[r2SCAN meta-GGA] Na4Pa3TaN8 (R-3m): mean atoms-in-molecules (AIM) basin volume for Na = 8.9 Å^3, mean atoms-in-molecules (AIM) basin volume for Pa = 16.9 Å^3, mean atoms-in-molecules (AIM) basin volume for Ta = 11.0 Å^3, mean atoms-in-molecules (AIM) basin volume for N = 17.0 Å^3
[r2SCAN meta-GGA] Cs2NaErF6 (Fm-3m, No. 225): mean atoms-in-molecules (AIM) basin volume for Cs = 32.4 Å^3, mean atoms-in-molecules (AIM) basin volume for Na = 8.3 Å^3, mean atoms-in-molecules (AIM) basin volume for Er = 12.2 Å^3, mean atoms-in-molecules (AIM) basin volume for F = 16.0 Å^3
[r²SCAN+U] Li3Cr3GeO8 (R-3m, No. 166): mean atoms-in-molecules (AIM) basin volume for Li = 3.0 Å^3, mean atoms-in-molecules (AIM) basin volume for Cr = 7.7 Å^3, mean atoms-in-molecules (AIM) basin volume for Ge = 5.9 Å^3, mean atoms-in-molecules (AIM) basin volume for O = 12.8 Å^3
[r2SCAN meta-GGA] Sc3Ag2Al7 (R-3m, No. 166): mean atoms-in-molecules (AIM) basin volume for Sc = 13.0 Å^3, mean atoms-in-molecules (AIM) basin volume for Ag = 24.7 Å^3, mean atoms-in-molecules (AIM) basin volume for Al = 17.9 Å^3
[r2SCAN meta-GGA] laurionite (Pb(OH)Cl): mean atoms-in-molecules (AIM) basin volume for Pb = 23.1 Å^3, mean atoms-in-molecules (AIM) basin volume for O = 14.7 Å^3, mean atoms-in-molecules (AIM) basin volume for H = 2.4 Å^3, mean atoms-in-molecules (AIM) basin volume for Cl = 30.2 Å^3
[r2SCAN meta-GGA] Ti5Ge2Bi (I4/mcm, No. 140): mean atoms-in-molecules (AIM) basin volume for Ti = 12.9 Å^3, mean atoms-in-molecules (AIM) basin volume for Ge = 22.0 Å^3, mean atoms-in-molecules (AIM) basin volume for Bi = 30.2 Å^3
[r2SCAN meta-GGA] Y2MnRh3 (R-3m, No. 166): mean atoms-in-molecules (AIM) basin volume for Y = 14.9 Å^3, mean atoms-in-molecules (AIM) basin volume for Mn = 13.3 Å^3, mean atoms-in-molecules (AIM) basin volume for Rh = 21.2 Å^3
[r2SCAN meta-GGA] Pd16Se7 (I-43m, No. 217): mean atoms-in-molecules (AIM) basin volume for Pd = 16.8 Å^3, mean atoms-in-molecules (AIM) basin volume for Se = 18.2 Å^3
[r²SCAN+U] Rb2Fe4O7 (P-31m, No. 162): mean atoms-in-molecules (AIM) basin volume for Rb = 20.0 Å^3, mean atoms-in-molecules (AIM) basin volume for Fe = 8.5 Å^3, mean atoms-in-molecules (AIM) basin volume for O = 13.3 Å^3
[r²SCAN+rVV10] HgCdTe2 (Cm, No. 8): mean atoms-in-molecules (AIM) basin volume for Hg = 29.7 Å^3, mean atoms-in-molecules (AIM) basin volume for Cd = 24.6 Å^3, mean atoms-in-molecules (AIM) basin volume for Te = 42.1 Å^3
[r2SCAN meta-GGA] MgSn (Pmmn, No. 59): mean atoms-in-molecules (AIM) basin volume for Mg = 7.9 Å^3, mean atoms-in-molecules (AIM) basin volume for Sn = 40.5 Å^3
[r²SCAN+rVV10] CsRbGeBr4 (I4mm): mean atoms-in-molecules (AIM) basin volume for Cs = 39.4 Å^3, mean atoms-in-molecules (AIM) basin volume for Rb = 30.6 Å^3, mean atoms-in-molecules (AIM) basin volume for Ge = 16.7 Å^3, mean atoms-in-molecules (AIM) basin volume for Br = 40.3 Å^3